Task: estimate the HSE06 on r2SCAN geometries result for an O atom (bonded to 1 In, 2 Ga and 1 Zn; 2.70 Å from the defect) at an O vacancy holding one H (charge +1; as H on metal; the missing O was bonded to 3 In; nearest metals In at 1.9 Å, In at 2.2 Å, In at 2.3 Å, Ga at 2.9 Å and Ga at 3.5 Å) in a-InGaZnO4 cooled at a rate of 3 × 10¹² K/s (remark: such values missed their lab check; a learned potential made the glass).
Answer: oxygen-17 quadrupolar coupling C_Q 5.00 MHz